formula & symmetry & system & theory & remark & result \\
\hline
SnSi$_{3}$Ge$_{4}$ & Fmm2, #42 & neutral Sn$_\text{Ge}$ center (site 4 of 4), 32-atom simulation cell, with respect to the elemental phases & MS1 & doubtful: it includes the strain energy of another functional's geometry & defect formation energy 0.54 eV \\
Fe$_{3}$Pt$_{6}$Mn$_{2}$Ni & C2/m, #12 & - & GGA-PBEsol & not the ground state & heat of formation -0.19 eV/atom \\
SrCa$_{4}$S$_{5}$ & C2/m, #12 & neutral V$_\text{S}$ center (next to 5 Ca and 1 Sr), 30-atom simulation cell, with respect to the elemental phases & r2SCAN+D4 & - & defect formation energy 5.57 eV \\
HfCoAl$_{5}$ & P4/mmm, #123 & neutral Hf$_\text{Al}$ center (12-fold site), 28-atom simulation cell & GGA-PBEsol & - & electronic density of states near the Fermi level (within about 0.4 eV) 0.414 states/eV per atom \\